{"compound": "ClCr2P", "space_group": "P-4m2", "method": "BLYP", "volume per atom [A^3/atom]": 23}
{"compound": "TaSi2 (tantalum disilicide)", "space_group": "Fddd", "method": "PET-MAD-S 1.6 (machine-learned potential)", "remark": "without LO-TO splitting", "ω_max(Γ) [cm⁻¹]": 419}
{"compound": "CuMg2O4Zn", "space_group": "P4/mmm", "method": "MACE-MPA-0 (machine-learned potential)", "ΔEf [eV atom⁻¹]": -1.9}
{"compound": "KS3Ta", "space_group": "R3c", "method": "DFT (PBE)", "density ρ [g/cc]": 4.464, "avg. NN distance rNN [Å]": 2.484, "lattice parameter a [Å]": 6.910, "cell parameter along the c axis [Å]": 17.07, "mean K-site bond distance (CN = 6) [Å]": 3.311}
{"compound": "ordered Mg0.25Cd0.5Zn0.25Te", "space_group": "Cm", "system": "uniaxially strained by +1% along [001]", "method": "DFT (PBE)", "electron band mass [m_0]": 0.09}
{"compound": "Ge2Si", "space_group": "I-4m2", "method": "r2SCAN meta-GGA", "lattice parameter a [Å]": 3.952, "cell parameter along the c axis [Å]": 16.74, "density ρ [g/cc]": 4.405, "avg. NN distance rNN [Å]": 2.412, "minimum distance from Ge to its nearest neighbors [Å]": 2.404, "longest center-to-vertex distance in the Ge coordination polyhedron [Å]": 2.443}
{"compound": "AsB2GaSb2", "space_group": "P3m1", "method": "MACE-MPA-0 (machine-learned potential)", "remark": "doubtful: it relaxed to a cell whose proportions differ from the given one's by over 8%", "bulk modulus [GPa]": 79}
{"compound": "In3AlN2As2", "space_group": "C2", "method": "DFT (PBEsol)", "ΔEf [eV atom⁻¹]": -0.2}
{"compound": "Mo6IrPt", "space_group": "Pm-3", "method": "DFT (PBE)", "remark": "doubtful: it includes the strain energy of another functional's geometry", "ΔEf [eV atom⁻¹]": -0.1}
{"compound": "Ba2O6SnZr", "space_group": "P4/mmm", "system": "uniaxially strained by +1% along [100]", "method": "DFT (PBEsol)", "volume per atom [A^3/atom]": 14}
{"compound": "SSeV", "system": "2D sheet", "method": "DFT (PBE)", "remark": "doubtful", "electron work function [eV]": 5.5}
{"compound": "rock salt lead telluride", "method": "GW (G0W0@PBE)", "computed lowest direct band-gap energy E_dir [eV]": 1.161, "experiment": "smallest direct gap = 0.32 eV (rocksalt, 300 K)"}
{"compound": "TiPtSi", "space_group": "F-43m", "method": "PET-MAD-S 1.6+D3(BJ) (machine-learned potential)", "volume per atom [A^3/atom]": 17}
{"compound": "ordered Ba0.5Ca0.5Hf0.5Zr0.5O3", "space_group": "I-4", "system": "+1% equibiaxial strain in (100)", "method": "PBE0@PBE", "computed lowest direct band-gap energy E_dir [eV]": 6.324}
{"compound": "ordered AlP0.2As0.8", "space_group": "R3m", "system": "-0.5% equibiaxial strain in (0001)", "method": "DFT (PBEsol)", "lowest optical phonon frequency at Γ (imaginary shown as negative) [cm⁻¹]": 51.30, "average ε∞": 9.257, "orientationally averaged refractive index in the long-wavelength limit": 3.042, "birefringence (ne − no)": 0.004}
{"compound": "CoFeNi2", "space_group": "F-43m", "method": "PET-OMat-S (machine-learned potential)", "lowest optical phonon frequency at Γ (imaginary shown as negative) [cm⁻¹]": 184.8}
{"compound": "ordered In0.8Al0.2P0.6As0.4", "space_group": "R3m", "method": "DFT (PBE)", "remark": "doubtful: the gap is so narrow that the bands may be inverted", "electron band mass [m_0]": 0.03}
{"compound": "Sb2SeTe2", "system": "2D sheet, ε_biax = +1% in plane", "method": "SevenNet-l3i5 (machine-learned potential)", "energy difference ΔE with respect to the unstrained lattice [meV/atom]": 1.067, "mean in-plane 2D stress (positive = tensile) [N/m]": 0.544}
{"compound": "ordered Cd0.5Zn0.5SnO3", "space_group": "R3", "method": "PBE0@PBE", "computed lowest direct band-gap energy E_dir [eV]": 3.896}
{"compound": "AlO4ScZn", "space_group": "R3m", "system": "+2% equibiaxial strain in (0001)", "method": "DFT (PBEsol)", "volume per atom [A^3/atom]": 11}
{"compound": "HfSi4TaTi2", "space_group": "Pmm2", "method": "MACE-MPA-0 (machine-learned potential)", "remark": "without LO-TO splitting", "ω_max(Γ) [cm⁻¹]": 371}
{"compound": "O6PbSr2Zr", "space_group": "Fm-3m", "system": "P = 5 GPa", "method": "SevenNet-0 (machine-learned potential)", "volume per atom [A^3/atom]": 15}
{"compound": "ReS4W", "space_group": "P-6m2", "method": "DFT-LDA", "density of electronic states g(E) within roughly 0.2 eV on either side of the Fermi level [states/eV per atom]": 0.586}
{"compound": "SeTeW", "space_group": "P3m1", "system": "-1.2% equibiaxial strain in (0001)", "method": "rev-vdW-DF2", "perpendicular strain ε⊥ along the (0001) normal [%]": 0.574}
{"compound": "ordered InGa0.5Al0.5Se3", "space_group": "P-6m2", "method": "SevenNet-0 (machine-learned potential)", "second-order elastic constant C44 [GPa]": 17.93}
{"compound": "HfZr", "space_group": "P-6m2", "system": "+3% biaxial strain in the (0001) plane", "method": "DFT (PBEsol)", "volume per atom [A^3/atom]": 23}
{"compound": "TaSiC2", "space_group": "P3m1", "system": "-1.5% biaxial strain in the (0001) plane, other dimensions held", "method": "DFT (PBEsol)", "avg. NN distance rNN [Å]": 1.946, "minimum distance from C to its nearest neighbors [Å]": 1.898, "longest center-to-vertex distance in the C coordination polyhedron [Å]": 2.145}
{"compound": "fluorite-type SnO2", "space_group": "Fm-3m", "method": "DFT (PBEsol)", "density of electronic states g(E) within roughly 0.2 eV on either side of the Fermi level [states/eV per atom]": 0.009}
{"compound": "RbKCrO3", "space_group": "Cmce", "method": "r2SCAN meta-GGA", "maximum spin magnetic moment on a single atom [μB]": 1.750}
{"compound": "ordered Cd0.5Zn0.5Se", "space_group": "P3m1", "method": "SCAN", "electron band mass [m_0]": 0.10}
{"compound": "Bi2Ga2InSb", "space_group": "P3m1", "method": "DFT (PBEsol)", "ΔEf [eV atom⁻¹]": 0.0}
{"compound": "L10 PdPt", "method": "r2SCAN meta-GGA", "remark": "without LO-TO splitting", "ω_max(Γ) [cm⁻¹]": 208}